- LaSc₃ (space group Cmmm, No. 65): MACE-MPA-0 (machine-learned potential) volume 27.5 Å³ per atom
- SbN₂F₅ (space group Immm, No. 71): r2SCAN+D3(BJ) volume 16.7 Å³ per atom
- VClBr3 (space group Pmn21), at 2 GPa: rVV10 volume 27.8 Å³ per atom
- CaMgZnAl (space group F-43m), at 6 GPa: PET-MAD-S 1.6 (machine-learned potential) volume 18.9 Å³ per atom
- Cd4Zn2Se5Te (space group Cm): PET-OMat-S (machine-learned potential) volume 28.7 Å³ per atom
- In₄Bi (space group P-3m1, No. 164): DFT-PBEsol volume 26.9 Å³ per atom
- RbNa₂TaSe₄ (space group I-42m, No. 121), under 8 GPa: DFT-r2SCAN volume 25.0 Å³ per atom
- TiAg₂Al (space group Fm-3m, No. 225): DFT-PBEsol volume 16.1 Å³ per atom
- Ti₂VSi₂ (space group P4/mbm, No. 127), [110] axis strained uniaxially by +0.5%: DFT-r2SCAN volume 14.5 Å³ per atom
- Y3As2Bi (space group P-3m1), -1.6% biaxial strain in the (0001) plane: PET-OMat-S (machine-learned potential) volume 26.4 Å³ per atom
- Ti₂Ge (space group I4/mcm, No. 140): DFT-r2SCAN volume 16.1 Å³ per atom
- MgHg₂Cd₂S₅ (space group Imm2, No. 44): SCAN+rVV10 volume 24.6 Å³ per atom